{"compound": "PbAl3", "space_group": "Pm-3m", "method": "LAK", "remark": "doubtful", "density of states within about 0.4 eV of the Fermi level [states/eV per atom]": 0.463}
{"compound": "WSiC2", "space_group": "P3m1", "method": "DFT-LDA", "density of states within about 0.4 eV of the Fermi level [states/eV per atom]": 0.297}
{"compound": "ordered Al0.5In0.5", "space_group": "P4/mmm", "method": "DFT (PBE)", "density of states within about 0.4 eV of the Fermi level [states/eV per atom]": 0.444}
{"compound": "VZrC2", "space_group": "P4/mmm", "system": "Vac_C (q = 0) (next to 2 V and 4 Zr), under +1.5% of biaxial strain in the (001) plane, 32-atom cell", "method": "DFT (PBE)", "density of states within about 0.4 eV of the Fermi level [states/eV per atom]": 0.437}
{"compound": "Rh2CuSe4", "space_group": "I41/amd", "system": "I_Se, 1 in 16", "method": "DFT (PBEsol)", "density of states within about 0.4 eV of the Fermi level [states/eV per atom]": 0.420}
{"compound": "Pd3NiGe2Si2", "space_group": "Pm", "method": "LAK", "density of states within about 0.4 eV of the Fermi level [states/eV per atom]": 0.258}
{"compound": "RuZrBa2O6", "space_group": "P4/mmm", "method": "DFT-LDA", "density of states within about 0.4 eV of the Fermi level [states/eV per atom]": 0.437, "spin polarisation near the Fermi level [%]": -2.80, "largest spin moment on one atom [μB]": 0.364}
{"compound": "dinickel boride", "space_group": "I4/mcm", "system": "Co_Ni, 6.25% Co", "method": "DFT (PBEsol)", "density of states within about 0.4 eV of the Fermi level [states/eV per atom]": 0.699}
{"compound": "Co4NbTi", "space_group": "F-43m", "system": "V_Co (q = 0), 24-atom cell", "method": "DFT (PBEsol)", "density of states within about 0.4 eV of the Fermi level [states/eV per atom]": 1.403}
{"compound": "A15 triniobium aluminide", "space_group": "Pm-3n", "system": "Zr_Nb, 1 in 24", "method": "DFT (PBEsol)", "density of states within about 0.4 eV of the Fermi level [states/eV per atom]": 1.259}
{"compound": "NbTiO4", "space_group": "I-4m2", "system": "Hf_Ti, 1 in 5", "method": "DFT (PBEsol)", "remark": "doubtful", "density of states within about 0.4 eV of the Fermi level [states/eV per atom]": 0.478, "spin polarisation near the Fermi level [%]": 44.38}
{"compound": "ordered In0.8Ga0.2Sb", "space_group": "Cm", "system": "Cd_In (site 3 of 4), 1 in 12", "method": "DFT (PBEsol)", "remark": "doubtful", "density of states within about 0.4 eV of the Fermi level [states/eV per atom]": 0.139}
{"compound": "Sr2AsH", "space_group": "P4/mmm", "system": "under -1% of biaxial strain in the (001) plane (on the ordered crystal's own axes)", "method": "DFT (PBEsol)", "density of states within about 0.4 eV of the Fermi level [states/eV per atom]": 0.028}
{"compound": "ordered CoNiAl1.5In0.5", "space_group": "I4mm", "method": "DFT (r2SCAN)", "density of states within about 0.4 eV of the Fermi level [states/eV per atom]": 0.494}
{"compound": "tetragonal tin monoxide", "system": "Li_i (q = 0), under -0.75% of biaxial strain in the (001) plane, 32-atom cell", "method": "vdW-DF", "density of states within about 0.4 eV of the Fermi level [states/eV per atom]": 0.065}
{"compound": "InGaNAs", "space_group": "R3m", "system": "under -1% of biaxial strain in the (0001) plane (on the ordered crystal's own axes)", "method": "DFT (PBEsol)", "density of states within about 0.4 eV of the Fermi level [states/eV per atom]": 0.099}